Simulation summary

formula  system  functional  remark  result
m-hafnium oxide  oxygen divacancy (VO–VO), charge -2, on the O site with 4 Hf at 2.14 to 2.25 Å, atom: O with 3 Hf at 2.00 to 2.33 Å, 4.0 Å from the defect  DFT-r2SCAN  the ground state's spin is unsure; the vacancy's electrons may be shared out unevenly  O Bader charge q (ground state) -1.29 e; Bader charge difference Δq of O (defective minus pristine crystal) 0.00 e
anatase TiO2 with 1 Al for Ti and 1 Cl for O in 16 formula units  lowest arrangement found, stress-free  DFT-PBEsol  the same calculation in r2SCAN+rVV10 missed its lab check; the rutile cell can't hold a distortion that may lower it; these methods wrongly put other TiO2 phases below rutile  energy relative to rutile -22.8 meV per formula unit
AbA CbC-stacked heterobilayer of Janus H-MoSTe (Te-Mo-S from bottom to top) on WSe2  sites lettered from the bottom, anions in capitals, strained to a common lattice  HSE06-D3(BJ) on r2SCAN+rVV10 geometries  not checked against measurements  ΔV (top vacuum − bottom vacuum) -1520.4 mV
pristine W(110)  reaction [C4H10O3P]* + Mo(PhEt)2 → [C4H10O3P]Mo(PhEt)* + PhEt (Mo(PhEt)2 = bis(ethylbenzene)molybdenum) at a full inhibitor layer of butylphosphonic acid (bound by BuPO3H2 → PC4H10O3* + ½ H2; 5.4 per nm²), less one molecule per cell,, 1.48 nm² cell, gas at 10 Pa  transition-state theory on r2SCAN+rVV10  not checked against measurements; from a constrained structure, not a true saddle; the reference layer relaxed to a lower form; with estimated vibrations  log10 of the net turnover frequency in s⁻¹ at 150 °C, neglecting competing reactions -33.2; log10 of the net turnover frequency in s⁻¹ at 250 °C, neglecting competing reactions -27.5; log10 of the net turnover frequency in s⁻¹ at 350 °C, neglecting competing reactions -23.5
gaseous GaMe(dmp)  name: (3-dimethylaminopropyl)(methyl)gallium  ωB97M-V//ωB97X-D3(BJ)  not checked against measurements  first adiabatic ionization energy 4.67 eV
zinc-blende Si0.5Ge0.5  Mn dopant on a Si site (MnSi), an ordered alloy, in its lowest form at each charge  DFT-HSE06  not checked against measurements  ε(-1/-2) − E_VBM at ΔV/V = -1.5% (hydrostatic) 0.690 eV; ε(-1/-2) − E_VBM at ΔV/V = +1.5% (hydrostatic) 0.667 eV; thermodynamic transition level -1/-2 above the valence band edge for -2% biaxial strain on (001), in the most stable defect orientation 0.693 eV; thermodynamic transition level -1/-2 above the valence band edge for +2% biaxial strain on (001), in the most stable defect orientation 0.617 eV; thermodynamic transition level (-1/-2) relative to the valence band maximum, uniaxial stress along [110] giving +1% strain, energetically preferred orientation 0.664 eV
elementary step *CH + *O → *C + *OH over Mo(110)  -  RPBE//rev-vdW-DF2  -  activation energy Ea (reference: reactants adsorbed separately) 2.10 eV
otherwise H-covered 4H-SiC(0001) with bilayer steps  reaction CH3* → CH2* + H* (decomposition of an adsorbed fragment; the group's H moves to a surface C atom that is two bonds from its site) at two neighbouring atoms of a step's edge (C-CH3 and bare C), 2.62 nm² cell  r2SCAN+rVV10  -  ΔZPE‡ -0.16 eV; zero-point correction to ΔE_rxn -0.07 eV
gaseous i-C3F7CN  name: heptafluoroisobutyronitrile  ωB97M-V//ωB97X-D3(BJ)  -  contribution of C 2p atomic orbitals to the molecular orbital holding the excess electron in the highly stretched anion 46 %; contribution of F 2p atomic orbitals to the molecular orbital holding the excess electron in the highly stretched anion 32 %; contribution of N 2p atomic orbitals to the molecular orbital holding the excess electron in the highly stretched anion 16 %; root-mean-square radius of the extra electron's orbital in the much stretched anion 1.7 Å
otherwise H-terminated Si(001)-2×1  band of the symmetric Si-H stretch of SiH3 bonded to Si (one mode per cell) at the reacting site after the step Si2H6(g) → SiH3* + SiH3* (at the two atoms of one dimer (bare Si and bare Ge)), 2.4 nm² cell  DFT-PBEsol  the product may have lower forms  average interatomic distance in the bonds that stretch 1.500 Å
gas-phase reaction C6H5NH2 + Si(OH)(OSiH3)3 → H2O + Si(OSiH3)3(NHC6H5)  second reactant: a molecular model of a lone silanol; surface modeled: silica  transition-state theory with Eckart tunneling on r2SCAN-D4//ωB97X-D3(BJ)  not checked against measurements  log10 of the high-pressure-limit rate constant (cm³ molecule⁻¹ s⁻¹) at 100 °C -33.1; log10 of the high-pressure-limit rate constant (cm³ molecule⁻¹ s⁻¹) at 200 °C -29.9; log10 of the high-pressure-limit rate constant (cm³ molecule⁻¹ s⁻¹) at 300 °C -27.8; log10 of the high-pressure-limit rate constant (cm³ molecule⁻¹ s⁻¹) at 400 °C -26.3
amorphous-phase InGaZnO4  In atom (bonded to 5 O; to 6 O without the defect; 2.17 Å from the defect) at an O vacancy holding one H (charge -1; as H on metal; the missing O was bonded to 3 In and 1 Ga; nearest metals In at 1.6 Å, In at 1.8 Å, In at 2.2 Å, Zn at 3.5 Å and Ga at 3.6 Å)  DFT-r2SCAN  not checked against measurements; a learned potential made the glass; metals trap two of the electrons, and in HSE06 such forms are almost never as stable as charge +1; without the cell's charged background, about 0.2 eV higher per unit of positive charge; with the core hole its sign may differ  In 1s XPS binding energy shift (initial-state approximation) referenced to the mean of all In sites in the defect-free film 0.01 eV; In 1s binding energy shift in the initial-state approximation, relative to the same atom without the defect 0.27 eV
β-Si3N4(0001) with 6.0 OH and 6.0 NH per nm²  reaction O-H* + RuCpEt(CO)2 → O-RuEt(CO)2* + CpH (RuCpEt(CO)2 = dicarbonyl(cyclopentadienyl)(ethyl)ruthenium), 1.50 nm² cell  HSE06-D3(BJ)//r2SCAN+rVV10  not checked against measurements; the slab has a lower form  adsorbed-product state energy with respect to the isolated reactants 0.29 eV; overall reaction energy, separated reactants to separated products 1.22 eV; desorption energy of the gaseous by-product 0.94 eV
amorphous In-Zn oxide (In:Zn = 1:3)  O atom (bonded to 2 In and 2 Zn; 2.51 Å from the defect) at interstitial H (charge -1; as a hydroxyl; nearest metals Zn at 2.0 Å, Zn at 2.2 Å, Zn at 2.6 Å, In at 2.6 Å and Zn at 2.7 Å)  DFT-r2SCAN  not checked against measurements; a learned potential made the glass; it may ionize in a larger cell; metals trap two of the electrons, and in HSE06 such forms are almost never as stable as charge +1; without the cell's charged background, about 0.2 eV higher per unit of positive charge; with the core hole its sign may differ  O 1s XPS binding energy shift (initial-state approximation) referenced to the mean of all O sites in the defect-free film -0.10 eV; O 1s binding energy shift in the initial-state approximation, relative to the same atom without the defect 0.01 eV
amorphous SiO2 with 4.1 OH per nm²  N atom (in a molecule with no bond to the surface; bonded to 2 C and Zr; one of 3 alike) of intact adsorbed ZrCp(NMe2)3, coverage 0.69 per nm²  r2SCAN+rVV10  one small patch, and a learned potential made the glass; the surface is metastable, as it has a lower form; at best metastable, as a reacted form is lower  smallest bonded N–C distance 1.44 Å; longest N–C bond length 1.46 Å; bonded N–Zr distance 2.03 Å; vertical distance above the highest heavy atom of the adsorbate-free surface 3.0 Å
Ge-Ge bond cleavage by F⁻ in the germanium cluster model GeF3-GeH3 in water  3 further explicit waters, etchant at 1 mol/L, associative path  LC-ωPBE-D3(BJ)/SMD//B3LYP-D4  this method missed its lab check; no saddle was found, so a constrained structure stands in for it; in ωB97M-V/SMD it lies below a neighboring minimum, so is no barrier from that side  Gibbs free energy of the first transition state (Ge-F bond formation) relative to the separated reactants at 25 °C 37.6 kJ/mol
ZrCl4 on the pristine bixbyite Y2O3 (111) surface  coverage 0.52 per nm², intact  r2SCAN+rVV10  -  min. d(Cl–Y), adsorbate Cl to surface Y 2.87 Å; min. d(Zr–O), adsorbate Zr to surface O 1.88 Å; maximum adsorption-induced Zr–Cl bond length change 0.235 Å
pristine Ru(0001)  trimethylaluminium adsorbed on a full inhibitor layer of (dimethylamino)trimethylsilane (bound by SiMe3(NMe2) → SiC5H14N* + ½ H2; 1.9 per nm²), 1.57 nm² cell, gas at 10 Pa  transition-state theory on r2SCAN+rVV10  not checked against measurements; the inhibitors move aside, over an unknown barrier; with estimated vibrations  log10 of the equilibrium fractional coverage by the intact molecule at 250 °C, ignoring reactions -6.4
TMI on a clean Cu(100) surface  coverage 0.99 per nm², reacted: split into InCH3 (on Cu) and 2 × CH3 (on Cu), 2 In-C bonds opened  r2SCAN+rVV10  this method missed its lab check  adsorption energy of the reacted state relative to the gas-phase molecule (negative if exothermic) -1.85 eV
bare NiAl(110)  C atom (bonded to H, 2 C and Co; one of 5 alike) of intact adsorbed CoCp(CO)2, coverage 1.08 per nm²  r2SCAN on r2SCAN+rVV10 geometries  -  ground-state q_Bader(C) -0.11 e; Bader charge of C with the core hole (hole charge included) -1.26 e; Bader electrons gained by the adsorbate upon core-hole creation (overestimates the charge transfer) 0.76; range (max − min) of C 1s shifts over like atoms in the initial-state approximation 0.18 eV
amorphous oxide of Ga and Zn in the atomic ratio 1:1  O atom (bonded to 2 Ga and 1 Zn at 1.84 to 2.02 Å), defect-free, quenched sample 2  DFT-r2SCAN  such values missed their lab check; a learned potential made the glass  ¹⁷O C_Q 5.33 MHz; quadrupolar asymmetry 0.85
second transition state in the aqueous cleavage of the Si-H bond of Si(OH)F2-H by OH⁻  3 further explicit waters, etchant at 1 mol/L, associative path; at this point: Si-H breaks  ωB97M-V/SMD//B3LYP-D4  -  WBI(Si–H_leaving) 0.15; intrinsic atomic orbital partial charge on the central silicon atom 1.97 e; IAO charge q(H) of the leaving atom -0.45 e
NH3 on MnP-type RhSi(011), Si-terminated, in the b < a < c axis setting  -  optB88-vdW//rev-vdW-DF2  the same calculation in rev-vdW-DF2 missed its lab check on binding energies  harmonic Gibbs free energy of adsorption at 10 Pa and 200 °C 0.01 eV; harmonic Gibbs free energy of adsorption at 10 Pa and 300 °C 0.23 eV; harmonic Gibbs free energy of adsorption at 10 Pa and 400 °C 0.45 eV
aqueous conversion of [Cu(C3H5O3)(H2O)4]⁺ (octahedral, doublet, ligand bound by 1 alcohol OH and 1 carboxyl O, protonated at coordinated alcohol O) to [Cu(C3H5O3)(H2O)2]⁺ (square planar, doublet, ligand bound by 1 alcohol OH and 1 carboxyl O, protonated at coordinated alcohol O)  balanced by liquid water; ligand, in any protonation state: L-lactate  ωB97M-V/SMD//B3LYP-D4 with no outer waters  not checked against measurements  Gibbs energy change under standard-state conditions at 25 °C 9.2 kJ/mol